TiNi2P2 [P-3m1] by PBEsol → ρ × λ parallel to the c axis 6.849 10⁻¹⁶ Ω m², isotropic Poisson ratio (VRH) 0.321, isotropic aggregate VP 6.828 km/s, polycrystalline shear wave velocity 3.507 km/s, Debye temperature from elastic constants 497.4 K
Ba4ZnIn [P4/mmm], fixed Sr4ZnIn cell by PBEsol → ρ × λ parallel to the c axis 84.34 10⁻¹⁶ Ω m²